DFT results

Ge(100)-(2×1):H with one H per dimer atom versus amorphous SiO2 with 4.1 OH nm⁻², initial uptake of (tert-butyl)phosphine with no inhibitor, p_precursor = 10 Pa by transition-state theory on ωB97M-V//r2SCAN+rVV10 (no better than guessing on published processes) (remark: r2SCAN+rVV10 missed its lab check on sticking probabilities; first steps on ideal surfaces, not a film's selectivity; one patch of a glass that a learned potential made; the limits are for a further step that takes 1 s or no time; the slab has a lower form; this approach missed its lab check on selectivity; uptake on SiO2 may be too low) -> lower limit of the log10 uptake rate ratio (H-terminated Ge/SiO2) at 400 °C 5.7, lower limit of the log10 uptake rate ratio (H-terminated Ge/SiO2) at 500 °C 3.4, lower limit of the log10 uptake rate ratio (H-terminated Ge/SiO2) at 600 °C 1.6, high end of the range of log10(rate of uptake on Ge with H termination / rate on SiO2) at 400 °C 10.2, high end of the range of log10(rate of uptake on Ge with H termination / rate on SiO2) at 500 °C 9.0, high end of the range of log10(rate of uptake on Ge with H termination / rate on SiO2) at 600 °C 8.1